Relaxed structures from a DFT study of these cases:
- bis(ethylcyclopentadienyl)ruthenium adsorbed on a full inhibitor layer of p-toluidine (bound by toluidine → C7H8N* + ½ H2; 1.9 per nm²) on bare Ru(0001)
- the reaction Ru(EtCp)2 → C14H17Ru* + H* (by C-H scission; Ru(EtCp)2 = bis(ethylcyclopentadienyl)ruthenium) at a full inhibitor layer of p-toluidine (bound by toluidine → C7H8N* + ½ H2; 1.9 per nm²) on bare Ru(0001)
- the reaction [C7H7N]H* + Ru(EtCp)2 → [C7H7N]Ru(EtCp)* + EtCpH (Ru(EtCp)2 = bis(ethylcyclopentadienyl)ruthenium) at a full inhibitor layer of p-toluidine (bound by toluidine → C7H8N* + ½ H2; 1.9 per nm²) on bare Ru(0001)
- bis(ethylcyclopentadienyl)ruthenium adsorbed on a full inhibitor layer of p-toluidine (bound by toluidine → C7H8N* + ½ H2; 1.9 per nm²), less one molecule per cell, on bare Ru(0001)
- the reaction Ru(EtCp)2 → C14H17Ru* + H* (by C-H scission; Ru(EtCp)2 = bis(ethylcyclopentadienyl)ruthenium) at a full inhibitor layer of p-toluidine (bound by toluidine → C7H8N* + ½ H2; 1.9 per nm²), less one molecule per cell, on bare Ru(0001)

They can include metastable forms and reference structures, such as a clean host or a free molecule. Learned potentials proposed many of the starting structures, and made any amorphous part.

A slab (C28H32N3Ru101), relaxed in r2SCAN+rVV10 with the first 50 atoms held:
164
Lattice="13.485 0 0 -6.7425 11.6784 0 0 0 30" pbc="T T F"
Ru 0 1.557 6
Ru 2.697 1.557 6
Ru 5.394 1.557 6
Ru 8.091 1.557 6
Ru 10.788 1.557 6
Ru -1.349 3.893 6
Ru 1.348 3.893 6
Ru 4.045 3.893 6
Ru 6.742 3.893 6
Ru 9.439 3.893 6
Ru -2.697 6.229 6
Ru 0 6.229 6
Ru 2.697 6.229 6
Ru 5.394 6.229 6
Ru 8.091 6.229 6
Ru -4.046 8.564 6
Ru -1.349 8.564 6
Ru 1.348 8.564 6
Ru 4.045 8.564 6
Ru 6.742 8.564 6
Ru -5.394 10.9 6
Ru -2.697 10.9 6
Ru 0 10.9 6
Ru 2.697 10.9 6
Ru 5.394 10.9 6
Ru 1.348 0.779 8.126
Ru 4.045 0.779 8.126
Ru 6.742 0.779 8.126
Ru 9.439 0.779 8.126
Ru 12.136 0.779 8.126
Ru 0 3.114 8.126
Ru 2.697 3.114 8.126
Ru 5.394 3.114 8.126
Ru 8.091 3.114 8.126
Ru 10.788 3.114 8.126
Ru -1.349 5.45 8.126
Ru 1.348 5.45 8.126
Ru 4.045 5.45 8.126
Ru 6.742 5.45 8.126
Ru 9.439 5.45 8.126
Ru -2.697 7.786 8.126
Ru 0 7.786 8.126
Ru 2.697 7.786 8.126
Ru 5.394 7.786 8.126
Ru 8.091 7.786 8.126
Ru -4.046 10.121 8.126
Ru -1.349 10.121 8.126
Ru 1.348 10.121 8.126
Ru 4.045 10.121 8.126
Ru 6.742 10.121 8.126
Ru 5.383 1.565 10.245
Ru 8.098 1.57 10.222
Ru 1.354 3.891 10.247
Ru 9.441 3.897 10.238
Ru 0.009 6.223 10.222
Ru -5.401 10.899 10.222
Ru 0.005 10.893 10.248
Ru 5.396 10.898 10.246
Ru -0.005 1.556 10.255
Ru 2.699 1.555 10.251
Ru 10.786 1.558 10.254
Ru -1.34 3.889 10.253
Ru 4.046 3.895 10.254
Ru 6.75 3.889 10.255
Ru -2.69 6.23 10.261
Ru 2.698 6.231 10.257
Ru 5.396 6.227 10.269
Ru 8.091 6.227 10.256
Ru -4.046 8.554 10.251
Ru -1.349 8.555 10.253
Ru 1.361 8.564 10.255
Ru 4.048 8.56 10.255
Ru 6.747 8.564 10.255
Ru -2.704 10.909 10.256
Ru 2.696 10.903 10.262
Ru 1.333 0.822 12.324
Ru 6.72 0.771 12.263
Ru 9.472 0.782 12.315
Ru 12.134 0.813 12.296
Ru -0.019 3.107 12.293
Ru 2.74 3.13 12.287
Ru 5.367 3.146 12.303
Ru 10.806 3.106 12.281
Ru -1.364 5.417 12.311
Ru 4.086 5.447 12.301
Ru 6.731 5.475 12.303
Ru 9.4 5.466 12.278
Ru 8.08 7.734 12.305
Ru 0.008 7.806 12.302
Ru 2.751 7.797 12.309
Ru 5.377 7.757 12.301
Ru -4.031 10.099 12.296
Ru -1.351 10.105 12.277
Ru 4.06 10.086 12.281
Ru 4.058 0.804 12.395
Ru 8.125 3.145 12.416
Ru 1.382 5.425 12.368
Ru -2.71 7.764 12.357
Ru 1.385 10.117 12.356
Ru 6.717 10.107 12.364
C 6.647 2.089 14.35
C 0.21 0.026 14.405
C 2.701 0.016 14.38
C 8.166 0.067 14.441
N 3.912 0.658 14.408
C 6.839 0.656 14.376
C 1.455 0.751 14.449
C 0.037 4.839 14.422
C -1.346 6.921 14.434
C 1.144 7.018 14.384
C -0.125 7.698 14.425
C -5.345 9.565 14.402
C -4.078 10.244 14.418
H -0.714 11.555 14.423
C 9.303 0.948 14.478
C 9.08 2.384 14.497
H 5.636 2.51 14.516
C -1.258 5.478 14.457
C 1.265 5.584 14.515
N -2.536 7.589 14.49
C 6.885 10.263 14.509
N 1.49 10.385 14.494
C 7.781 2.975 14.565
H 12.798 0.577 14.702
H 0.074 3.788 14.719
H -3.28 6.934 14.734
H 2.023 7.607 14.664
H 8.142 8.509 14.689
H 2.44 10.103 14.735
H 9.915 2.998 14.83
H -0.155 8.711 14.815
H -3.208 9.716 14.791
H 10.222 0.571 14.918
H 1.485 1.752 14.869
H -2.097 4.926 14.871
H 6.675 4.782 14.976
H 3.356 5.527 15.029
H 4.807 10.104 15.045
H 2.565 3.951 15.073
H 8.425 4.942 15.141
H 5.681 8.573 15.09
C 7.582 4.265 15.31
C 2.422 5.015 15.289
C 5.768 9.643 15.303
Ru 5.163 0.632 15.93
H 7.494 4.079 16.388
H 2.256 5.129 16.368
H 5.935 9.775 16.38
H 4.853 3.779 16.632
H -0.702 9.88 17.167
H -3.347 10.448 17.18
C -1.143 10.836 17.405
C -2.549 11.141 17.404
C 4.048 0.844 17.744
C 4.797 3.85 17.721
C 6.307 0.342 17.785
H 3.115 1.381 17.825
H 7.38 0.446 17.855
C 5.364 1.393 17.969
H 3.751 3.724 18.007
H 5.103 4.855 18.015
H 6.733 2.991 18.157
C 5.68 2.795 18.378
H 5.581 2.868 19.469

A slab (C28H34N2Ru101), relaxed in r2SCAN+rVV10 with the first 50 atoms held:
165
Lattice="13.485 0 0 -6.7425 11.6784 0 0 0 27.5" pbc="T T F"
Ru 0 1.557 6
Ru 2.697 1.557 6
Ru 5.394 1.557 6
Ru 8.091 1.557 6
Ru 10.788 1.557 6
Ru -1.349 3.893 6
Ru 1.348 3.893 6
Ru 4.045 3.893 6
Ru 6.742 3.893 6
Ru 9.439 3.893 6
Ru -2.697 6.229 6
Ru 0 6.229 6
Ru 2.697 6.229 6
Ru 5.394 6.229 6
Ru 8.091 6.229 6
Ru -4.046 8.564 6
Ru -1.349 8.564 6
Ru 1.348 8.564 6
Ru 4.045 8.564 6
Ru 6.742 8.564 6
Ru -5.394 10.9 6
Ru -2.697 10.9 6
Ru 0 10.9 6
Ru 2.697 10.9 6
Ru 5.394 10.9 6
Ru 1.348 0.779 8.126
Ru 4.045 0.779 8.126
Ru 6.742 0.779 8.126
Ru 9.439 0.779 8.126
Ru 12.136 0.779 8.126
Ru 0 3.114 8.126
Ru 2.697 3.114 8.126
Ru 5.394 3.114 8.126
Ru 8.091 3.114 8.126
Ru 10.788 3.114 8.126
Ru -1.349 5.45 8.126
Ru 1.348 5.45 8.126
Ru 4.045 5.45 8.126
Ru 6.742 5.45 8.126
Ru 9.439 5.45 8.126
Ru -2.697 7.786 8.126
Ru 0 7.786 8.126
Ru 2.697 7.786 8.126
Ru 5.394 7.786 8.126
Ru 8.091 7.786 8.126
Ru -4.046 10.121 8.126
Ru -1.349 10.121 8.126
Ru 1.348 10.121 8.126
Ru 4.045 10.121 8.126
Ru 6.742 10.121 8.126
Ru 2.7 1.553 10.226
Ru 5.396 1.567 10.241
Ru 8.085 1.564 10.226
Ru 10.788 1.562 10.246
Ru 1.341 3.884 10.246
Ru 4.043 3.899 10.248
Ru 9.431 3.885 10.248
Ru 0.002 6.219 10.217
Ru 2.693 6.232 10.248
Ru 8.086 6.22 10.225
Ru -2.711 10.893 10.246
Ru 5.389 10.903 10.227
Ru 0.015 1.542 10.268
Ru -1.343 3.881 10.253
Ru 6.734 3.885 10.255
Ru -2.696 6.224 10.263
Ru 5.383 6.237 10.267
Ru -4.049 8.555 10.271
Ru -1.354 8.555 10.256
Ru 1.355 8.564 10.255
Ru 4.041 8.559 10.268
Ru 6.739 8.57 10.25
Ru -5.39 10.906 10.265
Ru 0.001 10.899 10.259
Ru 2.683 10.905 10.257
Ru 4.002 0.772 12.278
Ru 6.706 0.767 12.308
Ru 9.497 0.778 12.32
Ru 12.174 0.76 12.28
Ru -0.007 3.082 12.296
Ru 2.722 3.127 12.27
Ru 10.802 3.099 12.291
Ru 5.348 3.151 12.295
Ru -1.369 5.402 12.311
Ru 4.062 5.427 12.289
Ru 6.728 5.446 12.286
Ru 9.388 5.463 12.273
Ru 8.106 7.734 12.306
Ru 0.006 7.799 12.301
Ru 2.734 7.791 12.301
Ru 5.397 7.808 12.326
Ru -1.376 10.126 12.282
Ru 1.356 10.111 12.344
Ru 4.053 10.101 12.284
Ru 6.714 10.166 12.322
Ru 8.079 3.145 12.385
Ru 1.371 5.423 12.366
Ru -2.712 7.754 12.362
Ru -4.086 10.05 12.432
Ru 1.359 0.78 12.478
C 2.814 0.6 14.26
C 9.473 2.115 14.335
C -3.316 10.929 14.255
C 6.96 0.733 14.43
C 9.462 0.682 14.444
C 7.024 2.173 14.443
C 0.032 4.861 14.416
C -1.366 6.921 14.431
C 1.119 7.042 14.384
C -0.153 7.707 14.424
Ru 7.089 8.853 14.44
C 1.458 11.655 14.427
C 8.264 2.894 14.519
C -1.27 5.48 14.454
C 1.255 5.611 14.513
N -2.551 7.589 14.488
N 1.388 10.296 14.484
C 1.393 0.454 14.631
H 3.354 1.472 14.638
H 10.403 2.617 14.622
H 6.505 5.853 14.605
H -2.285 10.758 14.572
H 12.358 1.699 14.659
H 0.07 3.816 14.708
H -3.31 6.941 14.706
H 4.423 7.521 14.695
H 1.99 7.641 14.663
H 2.306 9.925 14.732
H 10.34 0.171 14.823
H 6.129 2.703 14.77
H -0.195 8.72 14.806
C -4.318 9.995 14.782
H 6.113 0.254 14.908
H -2.096 4.919 14.881
H 8.981 4.885 14.974
H 3.34 5.591 15.046
H 2.59 4.007 15.067
C -5.526 10.729 15.128
H 1.185 2.48 15.244
C 6.476 6.769 15.182
C 5.367 7.67 15.206
C 2.416 5.061 15.296
H -3.93 9.137 15.313
C 8.376 4.087 15.425
C 0.819 1.502 15.555
C -0.695 1.492 15.651
H 7.395 4.493 15.655
H 4.236 10.213 15.741
H 12.424 0.516 15.969
C 7.457 7.243 16.085
C 5.65 8.702 16.153
H -5.852 10.722 16.166
H 8.419 6.796 16.284
H -1.066 2.246 16.352
H 8.842 3.797 16.375
H 2.239 5.16 16.375
H 1.24 1.329 16.559
C 4.67 9.725 16.618
C 6.95 8.425 16.678
H 3.017 8.342 16.903
H 5.185 10.501 17.19
H 7.471 9.027 17.408
C 3.553 9.111 17.465
H 2.829 9.871 17.764
H 3.956 8.643 18.365

A slab (C28H34N2Ru101), relaxed in r2SCAN+rVV10 with the first 50 atoms held:
165
Lattice="13.485 0 0 -6.7425 11.6784 0 0 0 27.5" pbc="T T F"
Ru 0 1.557 6
Ru 2.697 1.557 6
Ru 5.394 1.557 6
Ru 8.091 1.557 6
Ru 10.788 1.557 6
Ru -1.349 3.893 6
Ru 1.348 3.893 6
Ru 4.045 3.893 6
Ru 6.742 3.893 6
Ru 9.439 3.893 6
Ru -2.697 6.229 6
Ru 0 6.229 6
Ru 2.697 6.229 6
Ru 5.394 6.229 6
Ru 8.091 6.229 6
Ru -4.046 8.564 6
Ru -1.349 8.564 6
Ru 1.348 8.564 6
Ru 4.045 8.564 6
Ru 6.742 8.564 6
Ru -5.394 10.9 6
Ru -2.697 10.9 6
Ru 0 10.9 6
Ru 2.697 10.9 6
Ru 5.394 10.9 6
Ru 1.348 0.779 8.126
Ru 4.045 0.779 8.126
Ru 6.742 0.779 8.126
Ru 9.439 0.779 8.126
Ru 12.136 0.779 8.126
Ru 0 3.114 8.126
Ru 2.697 3.114 8.126
Ru 5.394 3.114 8.126
Ru 8.091 3.114 8.126
Ru 10.788 3.114 8.126
Ru -1.349 5.45 8.126
Ru 1.348 5.45 8.126
Ru 4.045 5.45 8.126
Ru 6.742 5.45 8.126
Ru 9.439 5.45 8.126
Ru -2.697 7.786 8.126
Ru 0 7.786 8.126
Ru 2.697 7.786 8.126
Ru 5.394 7.786 8.126
Ru 8.091 7.786 8.126
Ru -4.046 10.121 8.126
Ru -1.349 10.121 8.126
Ru 1.348 10.121 8.126
Ru 4.045 10.121 8.126
Ru 6.742 10.121 8.126
Ru 2.711 1.552 10.231
Ru 5.391 1.564 10.248
Ru 8.086 1.561 10.225
Ru 10.783 1.558 10.247
Ru 1.344 3.888 10.239
Ru 4.046 3.9 10.248
Ru 9.437 3.89 10.241
Ru 0.001 6.218 10.216
Ru 2.699 6.229 10.246
Ru 5.395 6.216 10.24
Ru -1.353 8.553 10.248
Ru -5.398 10.906 10.239
Ru -2.689 10.902 10.226
Ru 0.009 1.546 10.266
Ru -1.346 3.885 10.25
Ru 6.741 3.881 10.257
Ru -2.694 6.225 10.263
Ru 8.086 6.226 10.252
Ru -4.058 8.554 10.267
Ru 1.358 8.566 10.256
Ru 4.048 8.568 10.266
Ru 6.742 8.565 10.251
Ru 0.009 10.895 10.256
Ru 2.693 10.898 10.265
Ru 5.395 10.89 10.253
Ru 3.994 0.768 12.307
Ru 6.689 0.763 12.315
Ru 9.473 0.772 12.309
Ru 12.141 0.796 12.282
Ru -0.014 3.095 12.29
Ru 2.724 3.127 12.271
Ru 5.34 3.148 12.307
Ru 10.792 3.107 12.28
Ru -1.375 5.401 12.326
Ru 1.37 5.433 12.347
Ru 4.075 5.437 12.283
Ru 6.725 5.453 12.293
Ru 9.392 5.462 12.276
Ru 8.068 7.737 12.32
Ru -2.723 7.768 12.348
Ru -0.003 7.797 12.293
Ru 2.736 7.78 12.294
Ru 5.385 7.79 12.321
Ru -4.036 10.083 12.333
Ru -1.361 10.118 12.269
Ru 4.105 10.081 12.333
Ru 1.347 0.836 12.368
Ru 8.096 3.138 12.372
Ru 1.366 10.109 12.351
Ru 6.71 10.119 12.464
C 2.724 0.518 14.34
C 8.129 0.003 14.429
C 1.253 0.425 14.438
C 6.844 0.676 14.437
C 9.337 0.799 14.446
C 6.802 2.115 14.391
C 9.247 2.237 14.427
C -0.102 4.821 14.41
C -1.418 6.937 14.434
C 1.066 6.964 14.364
C -0.179 7.681 14.412
C -4.545 9.914 14.429
C -5.837 10.632 14.353
C -3.466 10.843 14.394
C 7.992 2.926 14.518
C -1.37 5.492 14.471
C 1.152 5.529 14.489
N -2.585 7.636 14.485
N 1.418 10.319 14.491
H 12.213 1.746 14.562
H 1.956 7.534 14.629
Ru 5.973 8.983 14.605
H 5.861 2.592 14.68
H 10.137 2.792 14.729
H -0.089 3.771 14.7
H -3.349 6.996 14.713
H 2.376 10.027 14.699
H -2.47 10.6 14.749
H 10.233 0.331 14.838
H 3.224 1.355 14.822
H -0.176 8.693 14.802
H -4.445 8.916 14.825
H 6.014 0.135 14.878
H -2.23 4.963 14.872
H 5.152 6.191 14.858
H 2.418 3.872 15.029
H 7.004 4.759 15.019
H 8.765 4.852 15.079
H 3.214 5.434 15.079
H 6.89 10.454 15.21
C 7.906 4.206 15.297
C 2.272 4.925 15.289
H 12.163 0.278 15.545
C 0.604 1.258 15.518
C 12.574 1.288 15.5
H 1.012 2.271 15.474
C 5.369 7.065 15.452
H 3.377 8.078 15.663
H 7.568 6.861 15.853
C 4.435 8.068 15.864
C 6.651 7.413 15.985
H 12.168 1.863 16.337
H 7.877 4.011 16.377
H 2.068 4.997 16.366
H 0.936 0.848 16.487
C 6.49 8.615 16.721
C 5.12 9.04 16.654
H 3.689 10.606 16.816
H 7.286 9.159 17.212
C 4.487 10.157 17.415
H 5.225 10.944 17.596
H 3.15 8.906 18.583
C 3.913 9.669 18.748
H 3.458 10.493 19.299
H 4.696 9.231 19.371

A slab (C28H34N2Ru101), relaxed in r2SCAN+rVV10 with the first 50 atoms held:
165
Lattice="13.485 0 0 -6.7425 11.6784 0 0 0 27.5" pbc="T T F"
Ru 0 1.557 6
Ru 2.697 1.557 6
Ru 5.394 1.557 6
Ru 8.091 1.557 6
Ru 10.788 1.557 6
Ru -1.349 3.893 6
Ru 1.348 3.893 6
Ru 4.045 3.893 6
Ru 6.742 3.893 6
Ru 9.439 3.893 6
Ru -2.697 6.229 6
Ru 0 6.229 6
Ru 2.697 6.229 6
Ru 5.394 6.229 6
Ru 8.091 6.229 6
Ru -4.046 8.564 6
Ru -1.349 8.564 6
Ru 1.348 8.564 6
Ru 4.045 8.564 6
Ru 6.742 8.564 6
Ru -5.394 10.9 6
Ru -2.697 10.9 6
Ru 0 10.9 6
Ru 2.697 10.9 6
Ru 5.394 10.9 6
Ru 1.348 0.779 8.126
Ru 4.045 0.779 8.126
Ru 6.742 0.779 8.126
Ru 9.439 0.779 8.126
Ru 12.136 0.779 8.126
Ru 0 3.114 8.126
Ru 2.697 3.114 8.126
Ru 5.394 3.114 8.126
Ru 8.091 3.114 8.126
Ru 10.788 3.114 8.126
Ru -1.349 5.45 8.126
Ru 1.348 5.45 8.126
Ru 4.045 5.45 8.126
Ru 6.742 5.45 8.126
Ru 9.439 5.45 8.126
Ru -2.697 7.786 8.126
Ru 0 7.786 8.126
Ru 2.697 7.786 8.126
Ru 5.394 7.786 8.126
Ru 8.091 7.786 8.126
Ru -4.046 10.121 8.126
Ru -1.349 10.121 8.126
Ru 1.348 10.121 8.126
Ru 4.045 10.121 8.126
Ru 6.742 10.121 8.126
Ru 2.696 1.55 10.227
Ru 5.398 1.569 10.236
Ru 8.093 1.564 10.225
Ru 10.788 1.563 10.246
Ru 1.341 3.88 10.243
Ru 4.045 3.897 10.244
Ru 9.436 3.88 10.241
Ru 0.003 6.218 10.216
Ru 2.697 6.235 10.249
Ru 8.084 6.217 10.224
Ru 1.349 8.565 10.245
Ru -2.708 10.893 10.24
Ru 0.001 10.899 10.247
Ru 5.381 10.897 10.214
Ru 0.019 1.538 10.267
Ru -1.345 3.878 10.255
Ru 6.741 3.881 10.256
Ru -2.69 6.226 10.255
Ru 5.387 6.245 10.266
Ru -4.042 8.562 10.271
Ru -1.352 8.555 10.253
Ru 4.047 8.558 10.257
Ru 6.731 8.57 10.256
Ru -5.391 10.906 10.27
Ru 2.686 10.904 10.257
Ru 4.004 0.77 12.264
Ru 6.709 0.77 12.286
Ru 9.499 0.764 12.326
Ru 12.174 0.762 12.282
Ru -0.007 3.078 12.295
Ru 2.718 3.132 12.265
Ru 5.362 3.146 12.289
Ru 10.803 3.094 12.294
Ru -1.367 5.398 12.307
Ru 4.061 5.402 12.305
Ru 6.74 5.423 12.278
Ru 9.399 5.461 12.257
Ru 8.159 7.729 12.278
Ru 0.009 7.792 12.3
Ru 2.707 7.805 12.308
Ru -1.374 10.128 12.272
Ru 1.344 10.115 12.334
Ru 4.071 10.099 12.282
Ru 6.727 10.235 12.338
Ru 8.088 3.148 12.403
Ru 1.36 5.415 12.361
Ru -2.704 7.752 12.36
Ru -4.06 10.062 12.444
Ru 1.368 0.791 12.523
Ru 5.414 7.73 12.554
H 3.966 7.01 13.347
C -3.209 11.037 14.225
C 2.896 0.705 14.26
C 6.91 0.784 14.405
C 9.464 2.085 14.371
C 7.015 2.221 14.417
C 0.013 4.855 14.418
H 7.648 6.155 14.442
C -1.404 6.899 14.432
C 1.078 7.047 14.392
C -0.198 7.695 14.427
Ru 7.302 9.086 14.352
C 1.38 11.671 14.411
C 9.41 0.652 14.452
C 8.275 2.896 14.542
C -1.293 5.46 14.452
C 1.229 5.615 14.513
N -2.591 7.559 14.488
C 5.894 7.558 14.544
N 1.252 10.315 14.461
H -2.166 10.886 14.514
H 3.439 1.594 14.594
C 1.508 0.535 14.719
H 10.405 2.556 14.669
H 6.133 2.774 14.744
H 0.053 3.808 14.701
H -3.35 6.91 14.702
H 1.942 7.649 14.672
H 10.264 0.103 14.834
H 12.403 1.567 14.788
H -0.255 8.711 14.799
H 3.805 9.294 14.769
H 2.131 9.911 14.772
C -4.16 10.099 14.842
H 6.05 0.334 14.887
H -2.117 4.887 14.865
H 2.618 4.045 15.045
C 7.135 6.942 14.976
H 3.3 5.66 15.099
H 9.142 4.766 15.21
H 1.192 2.567 15.258
C 2.394 5.082 15.304
C -5.343 10.829 15.255
H -3.722 9.257 15.361
C 8.382 4.037 15.513
C 0.906 1.582 15.619
H 7.43 4.552 15.619
C 5.556 8.519 15.589
C -0.602 1.47 15.773
C 4.291 9.282 15.756
H 4.508 10.321 16.021
H 12.603 0.495 16.179
C 7.564 7.523 16.193
H -5.658 10.783 16.295
H -1.002 2.243 16.434
H 2.184 5.134 16.381
H 8.663 3.649 16.5
C 6.609 8.497 16.547
H 1.371 1.479 16.613
H 3.188 7.609 16.602
H 8.486 7.311 16.718
C 3.382 8.661 16.819
H 2.423 9.181 16.882
H 6.669 9.147 17.41
H 3.857 8.711 17.802

A slab (C28H34N2Ru101), relaxed in r2SCAN+rVV10 with the first 50 atoms held:
165
Lattice="13.485 0 0 -6.7425 11.6784 0 0 0 27.5" pbc="T T F"
Ru 0 1.557 6
Ru 2.697 1.557 6
Ru 5.394 1.557 6
Ru 8.091 1.557 6
Ru 10.788 1.557 6
Ru -1.349 3.893 6
Ru 1.348 3.893 6
Ru 4.045 3.893 6
Ru 6.742 3.893 6
Ru 9.439 3.893 6
Ru -2.697 6.229 6
Ru 0 6.229 6
Ru 2.697 6.229 6
Ru 5.394 6.229 6
Ru 8.091 6.229 6
Ru -4.046 8.564 6
Ru -1.349 8.564 6
Ru 1.348 8.564 6
Ru 4.045 8.564 6
Ru 6.742 8.564 6
Ru -5.394 10.9 6
Ru -2.697 10.9 6
Ru 0 10.9 6
Ru 2.697 10.9 6
Ru 5.394 10.9 6
Ru 1.348 0.779 8.126
Ru 4.045 0.779 8.126
Ru 6.742 0.779 8.126
Ru 9.439 0.779 8.126
Ru 12.136 0.779 8.126
Ru 0 3.114 8.126
Ru 2.697 3.114 8.126
Ru 5.394 3.114 8.126
Ru 8.091 3.114 8.126
Ru 10.788 3.114 8.126
Ru -1.349 5.45 8.126
Ru 1.348 5.45 8.126
Ru 4.045 5.45 8.126
Ru 6.742 5.45 8.126
Ru 9.439 5.45 8.126
Ru -2.697 7.786 8.126
Ru 0 7.786 8.126
Ru 2.697 7.786 8.126
Ru 5.394 7.786 8.126
Ru 8.091 7.786 8.126
Ru -4.046 10.121 8.126
Ru -1.349 10.121 8.126
Ru 1.348 10.121 8.126
Ru 4.045 10.121 8.126
Ru 6.742 10.121 8.126
Ru -0.007 1.547 10.248
Ru 2.693 1.549 10.243
Ru 5.411 1.578 10.225
Ru 8.094 1.562 10.226
Ru 10.784 1.564 10.248
Ru 1.344 3.885 10.238
Ru 4.041 3.891 10.247
Ru 9.434 3.888 10.242
Ru 0.004 6.217 10.215
Ru 8.09 6.239 10.244
Ru 4.035 8.556 10.249
Ru -2.696 10.891 10.229
Ru 0.001 10.901 10.246
Ru 5.386 10.907 10.216
Ru -1.346 3.886 10.256
Ru 6.746 3.883 10.265
Ru -2.693 6.239 10.262
Ru 2.697 6.233 10.255
Ru 5.387 6.226 10.253
Ru -4.04 8.58 10.291
Ru -1.357 8.561 10.259
Ru 1.353 8.562 10.252
Ru 6.725 8.568 10.256
Ru -5.389 10.887 10.282
Ru 2.693 10.904 10.258
Ru 1.326 0.801 12.332
Ru 4.05 0.784 12.276
Ru 6.707 0.765 12.298
Ru 9.491 0.757 12.325
Ru 12.167 0.774 12.281
Ru -0.021 3.074 12.3
Ru 2.734 3.128 12.269
Ru 5.356 3.14 12.297
Ru 10.8 3.095 12.292
Ru -1.375 5.406 12.311
Ru 4.067 5.402 12.31
Ru 6.752 5.425 12.278
Ru 9.418 5.437 12.265
Ru 0.003 7.784 12.292
Ru 2.718 7.797 12.313
Ru 8.101 7.841 12.307
Ru -1.353 10.113 12.274
Ru 1.352 10.105 12.337
Ru 4.093 10.112 12.275
Ru 6.713 10.13 12.335
Ru 8.096 3.137 12.392
Ru 1.37 5.41 12.365
Ru -2.699 7.775 12.372
Ru 5.436 7.757 12.437
Ru -4.059 10.132 12.506
H 4.047 7.008 13.35
C 3.046 0.062 14.083
H 3.984 0.737 14.151
H 7.932 6.386 14.23
C 6.224 7.858 14.335
C 6.87 0.688 14.42
C 1.785 0.758 14.419
C 6.895 2.126 14.408
C 9.348 2.126 14.413
C -0.006 4.778 14.402
C -1.372 6.866 14.433
C 1.113 6.946 14.406
C -0.146 7.631 14.422
C 1.38 11.638 14.421
C 9.37 0.691 14.461
C 8.119 2.874 14.537
C -1.296 5.423 14.456
C 1.226 5.514 14.52
N -2.543 7.562 14.49
N 1.32 10.279 14.469
H 4.068 9.464 14.62
H 1.898 1.802 14.728
H 5.98 2.641 14.708
H 10.265 2.64 14.714
H 0.023 3.718 14.675
H -3.313 6.943 14.74
H 1.988 7.528 14.696
Ru 7.788 9.442 14.68
H 2.228 9.914 14.743
H 10.251 0.189 14.846
C 7.451 7.211 14.752
H -0.173 8.646 14.8
H 6.021 0.171 14.857
H -2.138 4.87 14.861
C -3.612 10.546 14.938
H 2.496 3.865 15.088
H 3.312 5.422 15.059
H -2.727 9.932 15.054
H 8.964 4.738 15.209
H 7.197 4.653 15.319
C 2.366 4.929 15.307
C 8.118 4.078 15.432
C 5.841 8.714 15.44
C -5.628 11.568 15.429
H 12.655 0.726 15.531
C 4.537 9.404 15.617
C -4.628 10.668 15.949
C 7.846 7.701 16.032
H 4.672 10.425 15.977
C -0.024 0.448 16.226
H 3.539 7.586 16.263
H 0.719 2.491 16.446
H 2.185 5.042 16.384
H 8.2 3.767 16.482
C 6.832 8.601 16.463
H 8.726 7.413 16.591
C 3.646 8.623 16.587
H 2.65 9.065 16.674
H 6.313 11.359 16.89
H -4.543 10.275 16.956
C 0.366 1.667 17.068
H 6.81 9.116 17.413
H -0.486 2.029 17.647
H 4.093 8.608 17.584
H 1.169 1.415 17.765
